DFT results

compound, system, functional, remark, result
gas-phase reaction Ru(chd)(CO)2 + SiH(OSiH3)3 → RuH(Si(OSiH3)3)(chd)(CO)2, "second reactant: a molecular model of a hydride; surface modeled: silica; chd: 1,3-cyclohexadiene", ωB97M-V//ωB97X-D3(BJ), not checked against measurements; the bond is only partly broken in the product, Δ_rH(298 K) -130.2 kJ mol⁻¹; reaction Gibbs energy Δ_rG at 100 °C and 1 bar -54.8 kJ mol⁻¹; reaction Gibbs energy Δ_rG at 200 °C and 1 bar -34.0 kJ mol⁻¹; reaction Gibbs energy Δ_rG at 300 °C and 1 bar -13.2 kJ mol⁻¹; reaction Gibbs energy Δ_rG at 400 °C and 1 bar 7.4 kJ mol⁻¹
gas-phase reaction ZnCl2 + H2O → ZnCl(OH) + HCl, -, ωB97M(2)//PBE0-D3(BJ), not checked against measurements, ΔH_rxn at 298 K 82.6 kJ mol⁻¹
gas-phase reaction Mo(CH2CHCHCH2)3 → Mo(CH2CHCHCH2)2 + CH2CHCHCH2, -, r²SCAN+rVV10//PBE0-D3(BJ), not checked against measurements; a ground state's spin is unsure, Δ_rH(298 K) 166.6 kJ mol⁻¹
the gas-phase reaction Al(CH3CH(CH3)O)(CH3)2 + cyclo[CH2SiH2CH2SiH2] → Al(CH2SiH2CH2SiH2CH3)(CH3CH(CH3)O)(CH3), second reactant: a molecular model of a carbosilane ring of two Si; surface modeled: a low-k organosilicate, PW6B95-D3(BJ)//ωB97X-D3(BJ), "not checked against measurements; the new group bends back onto the metal, which a surface may not allow", Δ_rH(298 K) -113.9 kJ mol⁻¹
homogeneous gas-phase silylation step TaBr₅ + SiH₄ → Ta(SiH₃)Br₄ + HBr, -, PBE0-D3(BJ)//ωB97X-D3(BJ), not checked against measurements, Δ_rH(298 K) 106.8 kJ mol⁻¹
gas-phase reaction SiI(CH3)3 → Si(CH2)(CH3)2 + HI, -, rev-vdW-DF2//PBE0-D3(BJ), not checked against measurements, Δ_rH(298 K) 290.1 kJ mol⁻¹
gas-phase reaction MoH2(EtCp)2 → MoH2(EtCp) + EtCp, -, PBE0-D3(BJ), not checked against measurements; a ground state's spin is unsure, Δ_rH(298 K) 474.7 kJ mol⁻¹; reaction entropy at 298 K and 1 bar 261 J/(mol K)
gas-phase reaction NbMe5 + H2O → NbMe4(OH) + CH4, -, r²SCAN-D4//PBE0-D3(BJ), not checked against measurements, ΔH_rxn at 298 K -167.6 kJ mol⁻¹
the gas-phase ligand exchange BBr3 + SiH3N(CH3)2 → BBr2N(CH3)2 + SiH3Br, -, ωB97M-V//ωB97X-D3(BJ), not checked against measurements, Δ_rH(298 K) -119.8 kJ mol⁻¹; reaction Gibbs energy Δ_rG at 100 °C and 1 bar -115.3 kJ mol⁻¹; reaction Gibbs energy Δ_rG at 200 °C and 1 bar -114.0 kJ mol⁻¹; reaction Gibbs energy Δ_rG at 300 °C and 1 bar -112.6 kJ mol⁻¹; reaction Gibbs energy Δ_rG at 400 °C and 1 bar -111.2 kJ mol⁻¹
gas-phase reaction Si(NMe2)3(O2CH) → SiH(NMe2)3 + CO2, -, PBE0-D3(BJ), not checked against measurements, ΔH_rxn at 298 K 90.4 kJ mol⁻¹; reaction entropy at 298 K and 1 bar 144 J/(mol K)
the gas-phase reaction CF3CHCHC(CF3)O → CF3CHCHCO + CF3, -, PBE0-D3(BJ), not checked against measurements, Δ_rH(298 K) 301.3 kJ mol⁻¹; reaction entropy at 298 K and 1 bar 199 J/(mol K)
the gas-phase ligand exchange SiBr4 + AlH3 → SiHBr3 + AlH2Br, -, CCSD(T)//ωB97X-D3(BJ), not checked against measurements, Δ_rH(298 K) -84.4 kJ mol⁻¹
gas-phase reaction IrBr3 + SiH4 → IrHBr2 + SiH3Br, -, ωB97M-V//PBE0-D3(BJ), not checked against measurements; a ground state's spin is unsure, "ΔH_rxn at 298 K -80.5 kJ mol⁻¹; ΔG (298 K, 1 bar) -85 kJ mol⁻¹; ΔG (500 K, 1 bar) -90 kJ mol⁻¹; ΔG (700 K, 1 bar) -95 kJ mol⁻¹"
gas-phase reaction Ru(EtCp)2 + C6H5OH → Ru(OC6H5)(EtCp) + EtCpH, "second reactant: a molecular model of a phenolic hydroxyl; surface modeled: an oxidised carbon mask, or a resist; EtCpH: 1-ethylcyclopentadiene", ωB97M-V//ωB97X-D3(BJ), "not checked against measurements; the new group bends back onto the metal, which a surface may not allow", Δ_rH(298 K) 226.8 kJ mol⁻¹; reaction Gibbs energy Δ_rG at 100 °C and 1 bar 219.3 kJ mol⁻¹; reaction Gibbs energy Δ_rG at 200 °C and 1 bar 217.6 kJ mol⁻¹; reaction Gibbs energy Δ_rG at 300 °C and 1 bar 215.9 kJ mol⁻¹; reaction Gibbs energy Δ_rG at 400 °C and 1 bar 214.3 kJ mol⁻¹
gas-phase reaction SiCl3OC(CH3)(CHC(CH3)(O)) → CH3C(O)CHCCH2 + SiCl3OH, -, r²SCAN-D4//PBE0-D3(BJ), not checked against measurements, Δ_rH(298 K) 136.0 kJ mol⁻¹
the gas-phase reaction Al(EtCp)(CH3)2 → Al(cyclo[C(CH2CH2)CHCHCHCH])(CH3) + CH4, -, optB88-vdW//PBE0-D3(BJ), not checked against measurements, Δ_rH(298 K) 55.3 kJ mol⁻¹
gas-phase oxidative addition RhCp + SiH2Cl2 → RhH(SiHCl2)Cp, -, CCSD(T)//ωB97X-D3(BJ), the same calculation in ωB97M-V missed its lab check on transition metals' reaction enthalpies, Δ_rH(298 K) -236.2 kJ mol⁻¹
homogeneous gas-phase protolytic reaction between MoCl₅ and HCOOH producing Mo(HCOO)Cl₄ and HCl, -, r²SCAN-D4//ωB97X-D3(BJ) (ωB97X-V for some structures), the same calculation in ωB97M-V missed its lab check on transition metals' reaction enthalpies, Δ_rH(298 K) -16.3 kJ mol⁻¹
gas-phase reaction BH2OCH(CH2N(CH3)2)(CH3) → BH2OCHCH2N(CH3)2 + CH3, -, optB88-vdW//PBE0-D3(BJ), not checked against measurements, Δ_rH(298 K) 326.3 kJ mol⁻¹
gas-phase reaction RuH2(CO)4 + NH3 → RuH(NH2)(CO)4 + H2, -, ωB97M(2)//PBE0-D3(BJ), not checked against measurements, ΔH_rxn at 298 K 94.3 kJ mol⁻¹
the gas-phase reaction GeH3(SiH3) → GeH2 + SiH4, -, ωB97M(2)//PBE0-D3(BJ), not checked against measurements, ΔH_rxn at 298 K 164.9 kJ mol⁻¹
gas-phase reaction Rh(C5Me5)(chd) + H2 → RhH(chd) + C5Me5H, "chd: 1,3-cyclohexadiene", ωB97M(2)//PBE0-D3(BJ), not checked against measurements; far from the other functionals, ΔH_rxn at 298 K 281.9 kJ mol⁻¹
homogeneous gas-phase silylation step MoCl₅ + SiH₂Cl₂ → Mo(SiHCl₂)Cl₄ + HCl, -, PBE0-D3(BJ)//ωB97X-D3(BJ), not checked against measurements, Δ_rH(298 K) 26.1 kJ mol⁻¹
homogeneous gas-phase protolytic reaction between MoO₂Cl₂ and CH₃OH producing MoO₂(CH₃O)Cl and HCl, -, PBE0-D3(BJ)//ωB97X-D3(BJ), the same calculation in ωB97M-V missed its lab check on transition metals' reaction enthalpies, Δ_rH(298 K) 6.3 kJ mol⁻¹